DFT results

Calculations on the 84 O atoms in amorphous In-Ga-Zn oxide (In:Ga:Zn = 1:3:6) (defect-free, quenched sample 3) with HSE06 on r2SCAN geometries (remark: such values missed their lab check; a learned potential made the glass) yield an overall mean magnitude of the ¹⁷O NMR quadrupolar coupling C_Q of 3.93 MHz, a magnitude of the ¹⁷O quadrupole coupling constant C_Q averaged over the 42 atoms with 3 metal nearest neighbors of 5.04 MHz and a magnitude of the ¹⁷O quadrupole coupling constant C_Q averaged over the 42 atoms with 4 metal nearest neighbors of 2.83 MHz.
Calculations on the 90 O atoms in amorphous In-Zn-O with In:Zn = 1:1 (quenched sample no. 3, free of defects) with r2SCAN with semicore states (remark: such values missed their lab check; a learned potential made the glass) yield an overall mean magnitude of the ¹⁷O NMR quadrupolar coupling C_Q of 2.50 MHz, a magnitude of the ¹⁷O quadrupole coupling constant C_Q averaged over the 8 atoms with 3 metal nearest neighbors of 3.48 MHz, a magnitude of the ¹⁷O quadrupole coupling constant C_Q averaged over the 79 atoms with 4 metal nearest neighbors of 2.37 MHz and a magnitude of the ¹⁷O quadrupole coupling constant C_Q averaged over the 3 atoms with 5 metal nearest neighbors of 3.18 MHz.
Calculations on amorphous InGaZnO$_4$ quenched at 270 K/ps (in the absence of defects) with DFT-r2SCAN (remark: such values missed their lab check; a learned potential made the glass) yield an average magnitude of the ¹⁷O quadrupole coupling constant C_Q (mean of 8 melt-quenched structures) of 3.75 MHz, a minimum over 8 quenched structures of the average absolute quadrupolar coupling C_Q for ¹⁷O of 3.50 MHz, a ¹⁷O NMR quadrupolar coupling C_Q (mean absolute value, maximum over 8 melt-quench models) of 4.04 MHz, a scatter (1σ) of the mean size of the quadrupole coupling C_Q of ¹⁷O (over 8 quenched samples) of 0.16 MHz, a mean size of the quadrupole coupling C_Q of ⁶⁷Zn (mean over 8 quenched samples) of 23.8 MHz and a mean size of the quadrupole coupling C_Q of ⁶⁷Zn (lowest of 8 quenched samples) of 19.1 MHz.
With r2SCAN with semicore states, we obtain for the 90 O atoms in amorphous In-Ga-Zn oxide (In:Ga:Zn = 1:1:2) (defect-free, quenched sample 6) (remark: such values missed their lab check; a learned potential made the glass) an overall mean magnitude of the ¹⁷O NMR quadrupolar coupling C_Q of 3.53 MHz, a magnitude of the ¹⁷O quadrupole coupling constant C_Q averaged over the 35 atoms with 3 metal nearest neighbors of 5.07 MHz and a magnitude of the ¹⁷O quadrupole coupling constant C_Q averaged over the 54 atoms with 4 metal nearest neighbors of 2.55 MHz.
With r2SCAN with semicore states, we obtain for the 108 O atoms in amorphous In-Ga oxide (In:Ga = 1:1) (defect-free, quenched sample 4) (remark: such values missed their lab check; a learned potential made the glass) an overall mean magnitude of the ¹⁷O NMR quadrupolar coupling C_Q of 4.43 MHz, a magnitude of the ¹⁷O quadrupole coupling constant C_Q averaged over the 75 atoms with 3 metal nearest neighbors of 5.12 MHz and a magnitude of the ¹⁷O quadrupole coupling constant C_Q averaged over the 31 atoms with 4 metal nearest neighbors of 2.67 MHz.
Calculations on amorphous 1:3:2 indium-gallium-zinc oxide (in the absence of defects) with DFT-r2SCAN (remark: such values missed their lab check; a learned potential made the glass) yield an average magnitude of the ¹⁷O quadrupole coupling constant C_Q (mean of 6 melt-quenched structures) of 4.21 MHz, a minimum over 6 quenched structures of the average absolute quadrupolar coupling C_Q for ¹⁷O of 3.90 MHz, a ¹⁷O NMR quadrupolar coupling C_Q (mean absolute value, maximum over 6 melt-quench models) of 4.43 MHz, a scatter (1σ) of the mean size of the quadrupole coupling C_Q of ¹⁷O (over 6 quenched samples) of 0.18 MHz, a mean size of the quadrupole coupling C_Q of ⁶⁷Zn (mean over 6 quenched samples) of 21.9 MHz and a mean size of the quadrupole coupling C_Q of ⁶⁷Zn (lowest of 6 quenched samples) of 20.0 MHz.
With r2SCAN with semicore states, we obtain for the 96 O atoms in amorphous 3:1:2 indium-gallium-zinc oxide (quenched sample no. 4, free of defects) (remark: such values missed their lab check; a learned potential made the glass) an overall mean magnitude of the ¹⁷O NMR quadrupolar coupling C_Q of 3.32 MHz, a magnitude of the ¹⁷O quadrupole coupling constant C_Q averaged over the 34 atoms with 3 metal nearest neighbors of 4.63 MHz and a magnitude of the ¹⁷O quadrupole coupling constant C_Q averaged over the 61 atoms with 4 metal nearest neighbors of 2.61 MHz.